| Crystal | Space group | Case | Functional | Result |
|---|---|---|---|---|
| CoAg | P-6m2 | - | r²SCAN+rVV10 | density of states within about 0.2 eV of the Fermi energy 0.486 states/eV per atom; Fermi velocity averaged over the Fermi surface 5.698 10⁵ m/s; spin polarization around the Fermi energy -48.04 %; largest local spin magnetic moment μ_spin 1.998 μB |
| Sr₂HfRuO₆ | #87 | +2% biaxial strain in the (100) plane | RPBE | density of states within about 0.2 eV of the Fermi energy 0.299 states/eV per atom; spin polarization around the Fermi energy -99.52 %; largest local spin magnetic moment μ_spin 1.377 μB; total energy per atom referenced to zero strain 9.141 meV atom⁻¹; average of the two in-plane principal stresses (tension taken as positive) 5.266 GPa |
| NiAs-type PtBi | #194 | at 4.5 GPa | r²SCAN | density of states within about 0.2 eV of the Fermi energy 0.421 states/eV per atom; Fermi velocity averaged over the Fermi surface 9.562 10⁵ m/s |
| HfZrN₂ | #123 | -2% biaxial strain in the (001) plane | LDA | density of states within about 0.2 eV of the Fermi energy 0.290 states/eV per atom; Fermi velocity averaged over the Fermi surface 10.49 10⁵ m/s; total energy per atom referenced to zero strain 22.46 meV atom⁻¹; average of the two in-plane principal stresses (tension taken as positive) -16.11 GPa |
| La₃Ag | #194 | at 3 GPa | GGA-PBEsol | density of states within about 0.2 eV of the Fermi energy 1.191 states/eV per atom |
| ZrSiCSn | #25 | - | GGA-PBEsol | density of states within about 0.2 eV of the Fermi energy 0.686 states/eV per atom |
| CuTiS₂ | #164 | - | GGA-PBEsol | density of states within about 0.2 eV of the Fermi energy 0.638 states/eV per atom; Fermi velocity averaged over the Fermi surface 3.264 10⁵ m/s |
| IrCuAl₄ | #123 | - | TPSS | density of states within about 0.2 eV of the Fermi energy 0.414 states/eV per atom |
| TaRuRhCo | Pmmm | -1.5% uniaxial strain along [010] | r²SCAN | density of states within about 0.2 eV of the Fermi energy 0.780 states/eV per atom; Fermi velocity averaged over the Fermi surface 4.193 10⁵ m/s |
| NbReSSe₃ | #156 | - | PBE+D3(BJ) | density of states within about 0.2 eV of the Fermi energy 0.735 states/eV per atom; spin polarization around the Fermi energy 7.50 %; largest local spin magnetic moment μ_spin 0.189 μB |
| WNi | #166 | - | LAK | density of states within about 0.2 eV of the Fermi energy 1.004 states/eV per atom; Fermi velocity averaged over the Fermi surface 4.507 10⁵ m/s |
| NbWS₄ | - | sheet, +0.8% biaxial strain in its plane | r²SCAN | density of states within about 0.2 eV of the Fermi energy 0.380 states/eV per atom; total energy per atom referenced to zero strain 2.159 meV atom⁻¹; avg. in-plane σ_2D (tension > 0) 1.318 N/m |